Computed values

- TiN/o-HfO2/TiN stack in short circuit ((001)-oriented Pca2_1 film, Ti-terminated (111) electrodes), 8 cation planes thick, rock-salt TiN strained to fit the film, abrupt single-domain model, polarization counted from cubic fluorite, with 1/2 O added for each outermost cation at its top interface, at the bottom electrode: r2SCAN+rVV10 (remark: this method missed its lab check; includes any change in the interface's bonding) change in the interfacial barrier E_C − E_F on ferroelectric switching (P away from minus toward the electrode) -0.24 eV, eff. screening length -0.020 Å
- rock salt ZnO with Na on 25% of the cation sites and In on 25% of the cation sites, stress-free, one quasi-random Zn24Na12In12O48 cell: r2SCAN+rVV10 cell volume normalised by the number of cation sites 21.71 Å3
- amorphous La2Si2O7, one H2O molecule, at one cell's lowest site, centred 1.77 Å from the nearest atom of the undisturbed glass, closest contact H to O 1.46 Å: rev-vdW-DF2 on r2SCAN+rVV10 geometries (remark: not checked against measurements; a learned potential made the glass; bonds of the glass change; for the intact gas, which may also react with the glass; the energy may include a settling of the glass; a lower site may be missing) E_sol (vs. free gas, < 0 if bound) -0.70 eV
- amorphous Ga-Zn oxide (Ga:Zn = 1:1), Ga atom (bonded to 5 O; 3.96 Å from the defect) at an O vacancy (charge 0; the missing O was bonded to 4 Zn; nearest metals Zn at 1.8 Å, Zn at 1.8 Å, Zn at 1.9 Å, Zn at 3.0 Å and Ga at 3.3 Å): r2SCAN meta-GGA (remark: such values missed their lab check; a learned potential made the glass) nuclear quadrupole coupling constant C_Q of ⁷¹Ga 24.8 MHz, asymmetry parameter η of the electric field gradient tensor 0.87
- gas-phase ligand exchange between GeH(CH3)3 and Al(CH3)3 to form Ge(CH3)4 and AlH(CH3)2: transition-state theory with Eckart tunneling on r2SCAN-D4//ωB97X-D3(BJ) (remark: not checked against measurements) common logarithm of the high-pressure limiting rate coefficient in cm³ molecule⁻¹ s⁻¹ at 100 °C -27.8, common logarithm of the high-pressure limiting rate coefficient in cm³ molecule⁻¹ s⁻¹ at 200 °C -25.1, common logarithm of the high-pressure limiting rate coefficient in cm³ molecule⁻¹ s⁻¹ at 300 °C -23.3, common logarithm of the high-pressure limiting rate coefficient in cm³ molecule⁻¹ s⁻¹ at 400 °C -22.0
- hexagonal 4H-SiC(11-20), initially bare, with I adsorbed at 1.9 per nm², 1.07 nm^2 surface supercell: HSE06//r2SCAN+rVV10 (remark: r2SCAN+rVV10 missed its lab check on level shifts) valence band maximum of the slab's upper half relative to vacuum -5.79 eV, conduction band minimum of the slab's upper half relative to vacuum -4.23 eV
- amorphous AlOF, ligand transfer F* + AlH(CH3)2 → H* + AlF(CH3)2, which hands H to a top Al atom (originally bonded to 4 F and 2 O), 1.39 nm^2 surface supercell: rev-vdW-DF2//r2SCAN+rVV10 (remark: r2SCAN+rVV10 missed its lab check on barriers; a higher saddle may lie on the way; a lower path may exist; one site of one small amorphous model; the barrier may be largely the molecule's release from another site; the saddle may be that of another motion; the starting site has a lower form) ΔE‡ relative to the adsorbed state 1.50 eV, ΔE_TS (relative to the separated reactants) -0.18 eV, transition-state energy relative to the adsorbed products 1.26 eV
- Al_3/β-Si3N4(10-10), NH2 density 4.5 nm⁻², NH density 4.5 nm⁻², most stable cluster geometry obtained, surface reaction not included: DFT (PBEsol) (remark: the same calculation in r2SCAN+rVV10 missed its lab check; may include a change of the surface itself; the flat form isn't level) E_b/n relative to isolated adatoms (positive = attractive) 0.98 eV
- hydrogen-terminated silicon (110) with one Si-H bond per top-layer atom, etch step (*Si)(*SiH)2SiI + HI(g) → (*Si)(*SiH)SiI2 + *SiH2 (HI breaking the Si-Si chain bond), supercell cross-section 1.25 nm²: HSE06-D3(BJ)//r2SCAN+rVV10 with a CCSD(T) cluster correction (remark: r2SCAN+rVV10 missed its lab check on barriers; no saddle was found) intrinsic activation barrier (referenced to the adsorbed reactants) 2.06 eV
- ordered Hf0.5Zr0.5O2 [Pc], substitutional Ti on the Hf site complexed with substitutional Al on the Hf site, polar orthorhombic phase, Hf and Zr in alternate (001) planes, charge 0, spin 1/2, about C1 symmetry, nucleus: Al with 6 O at 1.87 to 2.02 Å, part of the defect, 1.87 Å from the atom with the most spin: r2SCAN on HSE06 geometries (remark: a lower, rearranged state exists; the isotropic part lacks core polarization) a_iso(²⁷Al) -28.5 MHz, b(²⁷Al) = (A_∥ − A_iso)/2 1.05 MHz
- amorphous oxide with a metal composition of In:Ga:Zn = 2:1:1, O atom (of a hydroxyl; neighbours In at 2.10 Å (which has 5 O), In at 2.17 Å (5 O), In at 2.27 Å (6 O); H at 0.997 Å; 1.0 Å from the defect) at interstitial H (charge +1; as a hydroxyl; nearest metals In at 2.4 Å, In at 2.5 Å, Ga at 2.6 Å, In at 2.8 Å and In at 3.0 Å): LAK with a full core hole on r2SCAN geometries (remark: such values missed their lab check; a learned potential made the glass) O K-edge absorption onset shift relative to the same atom without the defect 2.32 eV, defect-induced shift of the same atom's O K-edge absorption centroid 1.06 eV
- near-interface O vacancy with incorporated H in the SiO2/Si(001) stack, depth in a-SiO2 = 1.1 Å, relative to interface 1: r2SCAN meta-GGA (remark: one site in one model; shallow levels aren't counted) charge state of lowest formation energy over the whole Si band gap 1 e
- SiHCl3 on amidinate-precovered (1.3 iPr-amd nm⁻²) Si-terminated CoSi2(111), 1.49 nm² cell, iPr-amd: N,N'-diisopropylacetamidinate: r2SCAN+rVV10//rev-vdW-DF2 (remark: the same calculation in rev-vdW-DF2 missed its lab check on clean surfaces; the clean surface's cell may differ in width) shift in adsorption energy vs. the clean surface (positive if weaker) -0.02 eV
- bare C54-TiSi2(001), surface Si atom (bonded to Si and 4 Ti, and to Ta of the adsorbate; level with the adsorbate-free surface's top heavy atom) beside intact adsorbed Ta(NtBu)(NEt2)3, coverage 0.64 per nm²: RPBE ΔSCF on r2SCAN+rVV10 geometries (remark: its lab check passed, but had no case like this; the thin slab distorts; the surface is metastable, as it has a lower form; partly dissociated, with a bond stretched by over 18%; at best metastable, as a reacted form is lower; a bond of the surface opens) Si 2p3/2 core-level binding energy relative to E_F (calibrated against one experimental peak) 99.06 eV, Si 2p3/2 binding energy shift relative to the substrate peak -0.02 eV
- SiFN(CH3)2* → N(CH3)2* + SiF* on the Si-terminated HfSi(210) surface (b < c < a): optB88-vdW//rev-vdW-DF2 (remark: the same calculation in rev-vdW-DF2 missed its lab check; the saddle has no imaginary mode on a rigid slab) forward barrier E_a,fwd, referenced to the adsorbed reactant 1.11 eV
- reaction Si3H8* → SiH3SiH2* + SiH3* on Ni-terminated δ-Ni2Si(100) (axes b < a < c) precovered with 2.9 CH2CHCH2 per nm², cell cross-section 1.05 nm^2: harmonic transition-state theory on RPBE//rev-vdW-DF2 (remark: the layer rearranges into a higher form than its reference, and a lower one may exist) log10 of the reactive sticking probability at 300 °C, assuming no blocking by the layer -10.7
- wet-etch reaction in which liquid water breaks the Ge-Ge bond of germanium modeled as a Ge(GeH3)(OH)2-GeH3 cluster, +2 explicit H2O, pure H2O, direct, no adduct: ωB97M-V/SMD//B3LYP-D4 (remark: this method missed its lab check; ωB97M-V's barriers for Ge and SiGe are far above those from measured etch rates) ΔG‡ component at 25 °C from the electronic energy in vacuum 107.8 kJ mol⁻¹, continuum solvation term of the activation Gibbs energy ΔG‡ at 25 °C -12.6 kJ mol⁻¹, contribution of the zero-point energy change to the free energy of activation at 25 °C 3.4 kJ mol⁻¹, thermal enthalpy part of the Gibbs energy barrier at 25 °C -5.9 kJ mol⁻¹, entropic contribution (−TΔS‡) to the Gibbs free energy of activation at 25 °C 54.9 kJ mol⁻¹
- IrF6 adsorbed on Si-terminated IrSi(011) (axes b < a < c) carrying 10.2 preadsorbed H per nm², cell cross-section 1.57 nm^2: r2SCAN+rVV10//rev-vdW-DF2 (remark: the same calculation in rev-vdW-DF2 missed its lab check on clean surfaces; it may split as it lands) shift in adsorption energy vs. the clean surface (positive if weaker) 0.30 eV
- wurtzite BeO, vacancy on the Be sublattice complexed with substitutional F on the O site, most stable configuration of each charge state: DD-r2SCAN (remark: not checked against measurements) relaxation volume ΔV_rel of the 0 charge state 2.9 Å3, slope of the defect formation energy versus biaxial strain in the (001) plane (tensile positive) for charge state 0 -58 meV/%, strain sensitivity of the defect formation energy under [100] uniaxial tensile stress, signed minimum over orientations (q = 0) -38 meV/%, strain sensitivity of the defect formation energy under [100] uniaxial tensile stress, signed maximum over orientations (q = 0) -7 meV/%
- fluorine-terminated (101) surface of α-cristobalite SiO2 with 4.9 F atoms/nm², N atom (in C6H18N3Zr; bonded to 2 C and Zr; one of 2 alike) of reacted Zr(NMe2)4 (split into C6H18FN3Zr (with F from the slab, on O and Si) and C2H6N (on Si)), surface concentration Γ = 0.61 nm⁻²: PBEsol ΔSCF on r2SCAN+rVV10 geometries (remark: its lab check passed, but had no case like this; other products may be lower) N 1s core-level binding energy (CLBE, from the surface's pre-adsorption vacuum level, aligned to one measured peak) 404.27 eV
- adsorbate-free GaN(10-10), ordered monolayer of the phosphonic acid C18H39O3P (R-PO(OH)2 → RPO3H* + H*, R = octadecyl, H* on a surface anion), 2-molecule cell, 2.43 molecules/nm²: rev-vdW-DF2 (remark: this kind of calculation missed its lab check; such changes were mostly too negative; protons moved, so the layer isn't quite the equation's product) change in work function after coating, taken as the vacuum-level step with band bending neglected 0.68 eV
- HfSiO4 [I4_1/amd], Si on the Hf site complexed with Si on the Hf site, charge +1, spin 1/2, about C1 symmetry, nucleus: Hf with 8 O at 2.11 to 2.28 Å, 4.55 Å from the atom with the most spin: PBEsol on HSE06 geometries (remark: the isotropic part lacks core polarization) ¹⁷⁷Hf isotropic hyperfine parameter a_iso -1.25 MHz, ¹⁷⁷Hf dipolar HFC A_dip (A∥ = A_iso + 2A_dip) 0.08 MHz
- Be atom inserted into amorphous Ta50Si20N30, inserted into the largest voids, then relaxed, average over sites: r2SCAN meta-GGA (remark: a learned potential made the glass) on-site magnetic moment of beryllium in its relaxed configuration 0 μB, nearest-neighbour distance from Be at its equilibrium position 1.79 Å
- the gas-phase ligand exchange MoO2Br2 + GeH4 → MoH(O)2Br + GeH3Br: transition-state theory with Eckart tunneling on ωB97M-V//ωB97X-D3(BJ) (remark: not checked against measurements) log10 of the reaction efficiency k/k_coll at 100 °C in the high-pressure limit -21.0, log10 of the reaction efficiency k/k_coll at 200 °C in the high-pressure limit -17.4, log10 of the reaction efficiency k/k_coll at 300 °C in the high-pressure limit -15.0, log10 of the reaction efficiency k/k_coll at 400 °C in the high-pressure limit -13.4
- amorphous In-Ga-Zn oxide (In:Ga:Zn = 4:2:3), O atom (bonded to 4 In; to 3 In without the defect; 3.90 Å from the defect) at an O vacancy with one H 2.2 Å away (charge -1; as H on metal; the missing O was bonded to 2 In and 2 Ga; the metals nearest to the vacant site are In at 1.5 Å, Zn at 1.7 Å, In at 2.3 Å, Ga at 2.8 Å and Ga at 3.7 Å): LAK on r2SCAN geometries (remark: such values missed their lab check; a learned potential made the glass; metals trap two of the electrons, and in HSE06 such forms are almost never as stable as charge +1; the sign means little, as η is near 1) C_Q(¹⁷O) -2.49 MHz
- SiO2/4H-SiC(11-20) stack, O atom (bonded to 1 C at 1.42 Å and 1 Si at 1.68 Å with an angle of 116°; 1.4 Å from the defect's centre; 0.4 Å into the amorphous SiO2 from the interface) at a Si vacancy (charge +1; spin moment 1 μB; 0.7 Å into the 4H-SiC from the interface) in a stack: HSE06 ΔSCF (remark: atoms' shifts narrowly missed their lab check; one small model of the interface; the mean of any spin-split line; includes a wider rearrangement of the stack; atoms move off their sites) O 1s core-level shift with respect to the mean binding energy in the interior of a-SiO2 without the defect 0.37 eV
- perovskite BaTiO3 with 6 Pb for Ba in 8 formula units, one quasi-random cell, stress-free, space group P4mm: HSE06 on r2SCAN+rVV10 geometries (remark: not checked against measurements) calculated VBM–CBM gap 2.89 eV
- W(110) (clean surface), ordered monolayer of the carboxylic acid C11H5F17O2 (R-COOH → RCOO* + ½ H2, R = 1H,1H,2H,2H-perfluorodecyl), 1-molecule cell, 2.36 molecules/nm²: rev-vdW-DF2 (remark: this kind of calculation missed its lab check; such changes were mostly too negative; a carboxylate has bent over, and binds through its carbon too) overlayer-induced change in work function ΔW -0.09 eV
- 6-fold site of α-AlF3(01-12), reaction Al(TMEDA)* + 3 F* → Al vacancy + AlF3(TMEDA)(g) (TMEDA = tetramethylethylenediamine) at a top Al atom (originally bonded to 6 F), 1.92 nm^2 surface supercell: RPBE//r2SCAN+rVV10 (remark: not checked against measurements) energy cost of releasing the etch product from the surface into the gas phase 2.26 eV
- Sr/Zr co-substituted wurtzite AlN with cation-site fractions of 25% Sr and 25% Zr, stress-free, single Al24Sr12Zr12N48 special quasirandom structure, collective polarization reversal through the hexagonal-BN-like intermediate: r2SCAN+rVV10 V_TS per cation 27.01 Å3, c/a at the transition state 1.222, calculated VBM–CBM gap (at the transition state) 1.32 eV
- homogeneous gas-phase protolytic reaction between SnCl2 and HI producing SnClI and HCl: ωB97X-D3(BJ) length of the newly formed Sn–I bond in the first product 2.67 Å, Mayer bond order (MBO) of the newly formed Sn–I bond in the first product 1.12, Hirshfeld atomic charge of tin in product 1 0.42 e, new H–Cl bond length in the second product 1.28 Å, H–Cl Mayer bond order in the second product (new bond) 0.99
- RuAl [Pm-3m], randomly distributed substitutional Sn on Al sites, c = 11.8/100 per lattice site, or 24% relative to Al sites only, static ions, directional average: r2SCAN + Kubo-Greenwood on PBEsol geometries ρ_res 2.9 micro-ohm cm, residual electrical resistivity normalized by defect concentration 0.25 μΩ cm per % of sites